First-principles data

Crystal & Case & Functional & Remark & Mean F–cation separation for F bonded to 2 cations in the interior of the film [Å] & Mean net atomic charge (Bader) of F with 2 nearest-neighbour cations, film interior [e] \\
\hline
unsupported 8-cation-layer (011) slab cleaved from ferroelectric o-Hf$_{0.5}$Zr$_{0.5}$O$_{2}$ (Pca21) & polar c axis, alternating Hf/Zr planes, 3 × (O → 2 F) per 37 Å² surface cell on each side & r2SCAN+rVV10 & not checked against measurements & 2.15 & -0.80 \\